{"formula": "amorphous In0.8Mg0.2O1.4 on monolayer WSe2", "xc": "DFT-r2SCAN", "remark": "a learned potential made the glass; this method failed its lab check", "gate dielectric density [g/cm³]": 6.201, "high-frequency dielectric constant of the insulator": 4.276}
{"formula": "GaN with a B0.6Nd0.4O1.5 overlayer", "xc": "DFT-r2SCAN", "remark": "a learned potential made the glass", "gate dielectric density [g/cm³]": 4.513, "high-frequency dielectric constant of the insulator": 3.063}